At the LAK on r2SCAN geometries level, an O atom (bonded to 1 In and 2 Ga; 2.71 Å from the defect) at an O vacancy holding one H (charge +1; as H on metal; the missing O was bonded to 3 Ga; nearest metals Ga at 1.6 Å, Ga at 2.8 Å, Ga at 2.9 Å, In at 3.1 Å and Ga at 3.5 Å) in amorphous In-Ga oxide (In:Ga = 1:2) (remark: such values missed their lab check; a learned potential made the glass) shows a C_Q(¹⁷O) of 4.09 MHz.

According to transition-state theory with Eckart tunneling on CCSD(T)//ωB97X-D3(BJ), the gas-phase reaction NbCl2F3 + HCl → NbCl3F2 + HF (remark: the same calculation in ωB97M-V missed its lab check on rates; its basis overbinds saddles with such heavy atoms, so the barrier is probably too low) has a log₁₀ of the second-order rate constant (cm³ molecule⁻¹ s⁻¹) in the infinite-pressure limit at 100 °C of -17.4, a log₁₀ of the second-order rate constant (cm³ molecule⁻¹ s⁻¹) in the infinite-pressure limit at 200 °C of -16.5, a log₁₀ of the second-order rate constant (cm³ molecule⁻¹ s⁻¹) in the infinite-pressure limit at 300 °C of -16.0 and a log₁₀ of the second-order rate constant (cm³ molecule⁻¹ s⁻¹) in the infinite-pressure limit at 400 °C of -15.5.

According to r2SCAN+rVV10 on rescaled PBEsol geometries, the [1-11] step on the (110) surface of molybdenum silicide (MoSi2) (C11b, no reconstruction, single-height step) (remark: this method missed its lab check) has a line energy of an isolated step (extrapolated from terraces 5.9 to 13.7 Å wide) of 110.3 meV/Å.

At the r2SCAN on HSE06 geometries level, the C_{N}-Ti_{Al} complex in w-AlN (charge -1, spin 1/2, about Cs symmetry, nucleus: N with 3 Al at 1.85 to 1.86 Å and 1 Ti at 2.10 Å, 2.1 Å from the atom with the most spin) (remark: in a test radical the isotropic part was over 25% off the all-electron value) shows an isotropic hyperfine parameter A_iso of ¹⁴N of -1.57 MHz and a ¹⁴N anisotropic hyperfine constant b (A∥ = a + 2b) of 1.42 MHz.

At the optB88-vdW//rev-vdW-DF2 level, NH3 on Cp-precovered Ir(111) (1.2 Cp/nm²) (1.61 nm² surface supercell) (remark: the same calculation in rev-vdW-DF2 missed its lab check on clean surfaces; the clean surface's cell may differ in width) shows an adsorption energy penalty vs. the clean surface (positive = weaker binding) of 0.26 eV.

At the r2SCAN molecular dynamics level, one impact of a neutral 25 eV Cl atom on NH2/NH-terminated amorphous Si3N4 after structural rearrangement (incident at 90° to the surface plane, undeflected path 1.12 Å from N and 0.41 Å from Si, respectively 4.2 and 5.2 Å beneath the highest host atom, depth positive below that atom, target temperature 0 K) (remark: one trajectory, not a mean; a learned potential made the glass) shows a slab KE at t = 33 fs of 0.53 eV, a slab KE at t = 39 fs of 1.94 eV, a slab KE at t = 45.4 fs of 6.02 eV, a slab KE at t = 83.6 fs of 7.73 eV, a slab KE at t = 241.1 fs of 5.25 eV and a slab KE at t = 362.5 fs of 3.94 eV.

At the r²SCAN level, Be diffusion by exchange with a vacancy in cubic zirconium nitride (ZrN) (Fm-3m, #225) (substituting for Zr, as a complex with a vacant Zr site) shows a net atomic charge of Be from Bader analysis, lowest-energy state of 1.68 e, a magnetic moment of Be in the lowest-energy state of 0 μ_B, a relaxation volume Ω_rel of the lowest-energy state of -5.2 Å3 and a closest Be-N contact in the lowest-energy structure of 1.59 Å.

At the r2SCAN+rVV10 level, the reaction ZrCp(NMe2)3 → Zr(C5H5)(NMe2)2* + NMe2* (dissociative adsorption) on bare TiN(100) surface (surface cell area 1.16 nm²) (remark: not checked against measurements; its electronic state is in doubt) shows a ΔE_ads before reaction (negative if bound) of -2.45 eV, a reaction energy with the separated reactants as the zero of energy, to the product of -2.86 eV and an E(product, best site found) − E(separated reactants) of -2.97 eV.